Within r2SCAN molecular dynamics, one impact of a neutral 25 eV Ne atom on fluorinated (-111) facet of m-HfO2 carrying 18.3 F per nm² (normal incidence, aimed 0.1 Å from the highest Hf atom, on a line passing 0.54 Å from an F 1.8 Å above the top and 0.10 Å from an Hf at the top, slab at 0 K, depths below the host's highest atom, negative above it) (remark: one trajectory, not a mean) is found to have a projectile depth in the 33.5 fs snapshot of -1.94 Å, a projectile depth in the 43 fs snapshot of -1.75 Å, a projectile depth in the 62.9 fs snapshot of -1.91 Å, a projectile depth in the 92.2 fs snapshot of -2.51 Å, a projectile depth in the 121.9 fs snapshot of -3.40 Å and a projectile depth in the 141.5 fs snapshot of -4.06 Å. Within r2SCAN molecular dynamics, one impact of a neutral 25 eV Ar atom on monolayer of WS2 (incident along the normal, aimed at a point 0.1 Å from the middle of the widest gap between the top atoms, on a line that passes 1.73 Å from S at the top and 1.87 Å from S at the top, slab at 0 K, depths below the host's highest atom, negative above it) (remark: one trajectory, not a mean) is found to have a projectile depth in the 80.7 fs snapshot of 0.28 Å, a projectile depth in the 164.4 fs snapshot of -0.32 Å, a projectile depth in the 195.8 fs snapshot of -1.65 Å, a projectile depth in the 204.8 fs snapshot of -2.31 Å and a projectile depth in the 222.1 fs snapshot of -3.61 Å. Within r2SCAN molecular dynamics, one impact of a neutral 25 eV Ar atom on H-covered Si0.5Ge0.5(100)(2×1) (two H per dimer, one on each atom) (normal incidence, aimed 0.1 Å from the highest Si atom, on a line passing 0.50 Å from an H 1.4 Å above the top and 0.10 Å from an Si at the top, slab at 0 K, depths below the host's highest atom, negative above it) (remark: one trajectory, not a mean) is found to have a projectile depth in the 1.2 fs snapshot of -4.32 Å, a projectile depth in the 7.1 fs snapshot of -3.67 Å, a projectile depth in the 13.1 fs snapshot of -3.02 Å, a projectile depth in the 18.9 fs snapshot of -2.41 Å, a projectile depth in the 25.5 fs snapshot of -1.77 Å and a projectile depth in the 32.5 fs snapshot of -1.21 Å. Within r2SCAN molecular dynamics, one impact of a neutral 25 eV H atom on bare amorphous Al2O3 (incident along the normal, aimed at a point 0.1 Å from the highest Al atom, on a line that passes 0.10 Å from Al 0.5 Å below the top and 1.69 Å from O at the top, slab at 0 K, depths below the host's highest atom, negative above it) (remark: one trajectory, not a mean; a learned potential made the glass) is found to have a projectile depth in the 0.1 fs snapshot of -2.66 Å, a projectile depth in the 1 fs snapshot of -2.03 Å, a projectile depth in the 1.9 fs snapshot of -1.40 Å, a projectile depth in the 2.9 fs snapshot of -0.78 Å, a projectile depth in the 4.1 fs snapshot of -0.17 Å and a projectile depth in the 4.5 fs snapshot of -0.21 Å. Within r2SCAN molecular dynamics, one impact of a neutral 5 eV F atom on clean Cu(111) (incident at 90° to the surface plane, undeflected path 0.71 Å from one Cu and 1.90 Å from a second, both in the topmost layer, target temperature 0 K, depth increasing inward from the highest host atom) (remark: one trajectory, not a mean) is found to have a projectile depth in the 44.3 fs snapshot of -1.43 Å, a projectile depth in the 53.5 fs snapshot of -1.71 Å, a projectile depth in the 159.4 fs snapshot of -1.94 Å, a projectile depth in the 336.9 fs snapshot of -1.76 Å, a projectile depth in the 482.2 fs snapshot of -1.68 Å and a projectile depth in the 686.2 fs snapshot of -1.47 Å. One impact of a neutral 15 eV Ar atom on GaN(0001) surface with Cl at three-quarter coverage with respect to the top Ga layer (normal incidence, aimed 0.1 Å from the highest atom (Cl), path passing 0.13 Å from Cl 2.1 Å above the top and 0.40 Å from Ga at the top, slab at 0 K, depth below the host's highest atom (negative above)) was studied in r2SCAN molecular dynamics (remark: one trajectory, not a mean), where its projectile depth in the 76.6 fs snapshot equals -4.25 Å, its projectile depth in the 95.7 fs snapshot equals -4.81 Å and its projectile depth in the 115.4 fs snapshot equals -5.37 Å. Within r2SCAN molecular dynamics, one impact of a neutral 35 eV Ar atom on NH2/NH-terminated amorphous Si3N4 after structural rearrangement (normal incidence (θ = 0°), target point 0.1 Å from the highest Si atom, passing 0.60 Å from H 0.7 Å above the top and 0.66 Å from N at top level, slab held at 0 K, depth below the uppermost host atom (negative values above it)) (remark: one trajectory, not a mean; a learned potential made the glass) is found to have a projectile depth in the 30.4 fs snapshot of -0.48 Å, a projectile depth in the 40.7 fs snapshot of 0.09 Å, a projectile depth in the 63.2 fs snapshot of 0.55 Å, a projectile depth in the 101.8 fs snapshot of 0.53 Å, a projectile depth in the 171.1 fs snapshot of -0.43 Å and a projectile depth in the 200.7 fs snapshot of -1.01 Å. Within r2SCAN molecular dynamics, one impact of a neutral 25 eV Xe atom on one-layer-thick 2D WSe2 (θ = 0°, impact parameters 0.51 Å to the topmost Se and 1.48 Å to W 1.7 Å below the top, T = 0 K, depth z positive into the slab from the highest host atom, z < 0 above it) (remark: one trajectory, not a mean) is found to have a projectile depth in the 75.3 fs snapshot of -1.08 Å, a projectile depth in the 119.7 fs snapshot of -1.18 Å, a projectile depth in the 161.7 fs snapshot of -1.72 Å, a projectile depth in the 203.7 fs snapshot of -2.38 Å and a projectile depth in the 239.7 fs snapshot of -2.96 Å. One impact of a neutral 50 eV Ar atom on clean W(110) (impact at 75° to the surface normal on a slab at 0 K, incoming line at perpendicular distances of 1.83 and 1.43 Å from two uppermost W atoms, depth positive below the highest host atom and negative above) was studied in r2SCAN molecular dynamics (remark: one trajectory, not a mean), where its projectile depth in the 25.9 fs snapshot equals -3.23 Å, its projectile depth in the 30.1 fs snapshot equals -3.07 Å, its projectile depth in the 63.9 fs snapshot equals -1.93 Å, its projectile depth in the 78.6 fs snapshot equals -1.80 Å, its projectile depth in the 89.9 fs snapshot equals -1.98 Å and its projectile depth in the 119.6 fs snapshot equals -3.02 Å. One impact of a neutral 25 eV Ar atom on low-quartz SiO2(0001) with 9.7 geminal silanols per square nanometre, in which 6.3 OH per square nanometre have been exchanged for Cl (incidence ⊥ surface, Cl 1.52 Å off the incident axis at height 0.7 Å, O 1.33 Å off it at depth 2.2 Å, slab T = 0 K, depth from the top host atom (+ below, − above)) was studied in r2SCAN molecular dynamics (remark: one trajectory, not a mean), where its projectile depth in the 39.4 fs snapshot equals -0.39 Å, its projectile depth in the 46.9 fs snapshot equals 0.13 Å, its projectile depth in the 57.4 fs snapshot equals 0.74 Å, its projectile depth in the 99.4 fs snapshot equals 1.89 Å, its projectile depth in the 259.9 fs snapshot equals 1.23 Å and its projectile depth in the 393.4 fs snapshot equals -0.69 Å.